First-principles data

Formula  Symmetry  Case  Functional  Remark  Result
CuFeF6  R-3  -  r²SCAN+U  -  rms thermal displacement of Cu atoms parallel to c at 298 K 0.069 angstrom; rms vibrational amplitude of copper in a direction perpendicular to c at 298 K 0.073 angstrom; rms thermal displacement of Fe atoms parallel to c at 298 K 0.071 angstrom; rms vibrational amplitude of iron in a direction perpendicular to c at 298 K 0.076 angstrom; rms thermal displacement of F atoms parallel to c at 298 K 0.106 angstrom; rms vibrational amplitude of fluorine in a direction perpendicular to c at 298 K 0.103 angstrom
CuMnSnS4  Imma, orthorhombic  -  r²SCAN  -  1D u_rms(Cu) at 298 K 0.111 angstrom; 1D u_rms(Mn) at 298 K 0.093 angstrom; 1D u_rms(Sn) at 298 K 0.091 angstrom; 1D u_rms(S) at 298 K 0.092 angstrom
InSeS  P21/c, monoclinic  n-type conduction  r²SCAN with spin–orbit coupling  -  thermoelectric power at 900 K and a carrier density of 1e+18 cm⁻³ -641 μV K⁻¹; thermoelectric power at 900 K and a carrier density of 1e+19 cm⁻³ -443 μV K⁻¹; thermoelectric power at 900 K and a carrier density of 1e+20 cm⁻³ -249 μV K⁻¹; thermoelectric power at 900 K and a carrier density of 1e+21 cm⁻³ -82 μV K⁻¹
OsB2  P63/mmc  -  PBEsol with spin–orbit coupling  -  ωp (E ∥ a) 3.0 eV; c-axis plasma frequency 4.3 eV
thulium chromite  Pnma, orthorhombic  -  r²SCAN+U and HSE06  -  maximum polar LO phonon wavenumber 738 cm^-1
ZnIn2SnSb4  I-42m, tetragonal  -  r²SCAN+rVV10  -  average on-site harmonic force constant for zinc 85 N/m; average on-site harmonic force constant for indium 116 N/m; average on-site harmonic force constant for tin 133 N/m; average on-site harmonic force constant for antimony 132 N/m
ferroelectric RbH2PO4  Fdd2  at 300 K  r²SCAN  -  upper cut-off frequency enclosing 50% of the integrated spectral thermal conductivity κ(ω) for 100 nm grains 48 cm^-1; upper cut-off frequency enclosing 90% of the integrated spectral thermal conductivity κ(ω) for 100 nm grains 224 cm^-1
HfTi2O6  C2/m, monoclinic  n-type conduction  r²SCAN with spin–orbit coupling  -  thermoelectric power at 300 K and a carrier density of 1e+18 cm⁻³ -589 μV K⁻¹; thermoelectric power at 300 K and a carrier density of 1e+19 cm⁻³ -392 μV K⁻¹; thermoelectric power at 300 K and a carrier density of 1e+20 cm⁻³ -210 μV K⁻¹; thermoelectric power at 300 K and a carrier density of 1e+21 cm⁻³ -84 μV K⁻¹
CrWO3  P21/c  at 600 K  r²SCAN+U  -  lattice thermal conductivity κL 4.7 W/(m K); lattice contribution to thermal conductivity in the isotopically pure limit 4.8 W/(m K); lattice thermal conductivity at a grain size of 100 nm 3.5 W/(m K); lattice thermal diffusivity (D_lat) 1.4 mm²/s; volumetric heat capacity at constant volume 3.43 MJ/(m³ K); heat-capacity-weighted relative anharmonic linewidth (% of phonon frequency) 3.4
Pt2RhSn  P4/mmm, tetragonal  -  r²SCAN  -  plasma frequency 3.4 eV; rms Fermi velocity 0.32 ×10⁶ m/s; DOS at EF summed over both spin channels 0.68 per eV per atom; EPC constant λ 0.40; transport electron-phonon coupling constant 0.45; energy below which phonons contribute 50% of the transport coupling constant λtr 12 meV
CdIn2SnAs4  I-42m, tetragonal  holes  HSE06 with spin–orbit coupling  -  peak τ-scaled power factor σS²/τ at 300 K 7.3 ×10¹⁰ W/(m K² s); peak τ-scaled power factor σS²/τ at 600 K 27 ×10¹⁰ W/(m K² s); peak τ-scaled power factor σS²/τ at 900 K 52 ×10¹⁰ W/(m K² s)
perovskite yttrium orthoscandate  -  holes  HSE06 with spin–orbit coupling  -  peak τ-scaled power factor σS²/τ at 300 K 7.7 ×10¹⁰ W/(m K² s); peak τ-scaled power factor σS²/τ at 600 K 23 ×10¹⁰ W/(m K² s); peak τ-scaled power factor σS²/τ at 900 K 32 ×10¹⁰ W/(m K² s)
PtGaO4  I41md, tetragonal  -  r²SCAN  -  rms thermal displacement of Pt atoms parallel to c at 298 K 0.043 angstrom; rms vibrational amplitude of platinum in a direction perpendicular to c at 298 K 0.048 angstrom; rms thermal displacement of Ga atoms parallel to c at 298 K 0.054 angstrom; rms vibrational amplitude of gallium in a direction perpendicular to c at 298 K 0.066 angstrom; rms thermal displacement of O atoms parallel to c at 298 K 0.060 angstrom; rms vibrational amplitude of oxygen in a direction perpendicular to c at 298 K 0.075 angstrom
ScSe3  Cmcm, orthorhombic  -  r²SCAN+rVV10  -  pressure dependence ∂νi/∂P of the highest-frequency vibration 4.5 cm-1/GPa; −∂ln ν/∂ln V for the topmost phonon mode 0.99; min. Grüneisen γ (modes ≥ 50 cm-1) 0.72; K 51 GPa
LaZn2PN4  I-42m  -  r²SCAN  signs depend on the cell's orientation  r63 (electronic contribution) 0.88 pm/V; r41 (electronic contribution) 0.96 pm/V
PtRhF6  P-1, triclinic  600 K  r²SCAN  -  lattice thermal conductivity κL of an individual 100 nm crystallite along the a axis 4.4 W/(m K); κL along b in a single 100 nm grain 3.6 W/(m K); κL along c in a single 100 nm grain 5.5 W/(m K)
Hg3BeTe4  I-42m, tetragonal  -  r²SCAN with spin–orbit coupling  The undoped crystal's own electrons and holes change the coefficient by 10 μV/K or more up to 10¹⁹ per cm³ at 600 K and up to 10¹⁹ at 900 K, and the second set's often at heavier doping and lower temperature too. Those values, of which some even have their sign reversed, hang on the gap, and on giving electrons and holes the same relaxation time. r2SCAN usually makes a gap too narrow. HSE06 gives these bands a gap of 0.60 eV  intrinsic conductivity normalised by the relaxation time τ at 300 K 0.0092 ×10¹⁸ per Ω m s; intrinsic conductivity normalised by the relaxation time τ at 600 K 0.22 ×10¹⁸ per Ω m s; intrinsic conductivity normalised by the relaxation time τ at 900 K 0.76 ×10¹⁸ per Ω m s
CaMnSi2O6  C2/c, monoclinic  -  r²SCAN+U  -  average linear thermal expansion coefficient at 1000 K 10.6 ppm/°C
CsTmCdTe3  Cmcm, orthorhombic  -  r²SCAN and r²SCAN+rVV10  -  maximum polar LO phonon wavenumber 177 cm^-1
indium trifluoride  R-3c, rhombohedral  300 K  r²SCAN  -  lattice thermal conductivity κL of an individual 100 nm crystallite along the a axis 3.5 W/(m K); κL along b in a single 100 nm grain 3.5 W/(m K); κL along c in a single 100 nm grain 5.0 W/(m K)
BaAgPdF6  P1  -  r²SCAN  -  constant-volume specific heat capacity at 298 K 0.430 J g⁻¹ K⁻¹
magnesium monosulfide  R3m, rhombohedral  n-type conduction  r²SCAN with spin–orbit coupling  -  thermoelectric power at 900 K and a carrier density of 1e+18 cm⁻³ -495 μV K⁻¹; thermoelectric power at 900 K and a carrier density of 1e+19 cm⁻³ -302 μV K⁻¹; thermoelectric power at 900 K and a carrier density of 1e+20 cm⁻³ -152 μV K⁻¹
sarcopside Fe3(PO4)2  P21/c  at 600 K  r²SCAN+U  -  cubic-to-harmonic force ratio in percent at classical thermal displacements 20; Γ_4ph as a percentage of Γ_total for heat-carrying phonons 15; coherences' conductivity κC as a percentage of total lattice thermal conductivity 24
V4SiTe4S4  F-43m, cubic  -  r²SCAN  -  energy above hull (E_hull) 69 meV/atom; cohesion energy 4.19 eV atom⁻¹; ρ 4.72 g cm⁻³; heat of formation with spin-orbit effects included -0.778 eV atom⁻¹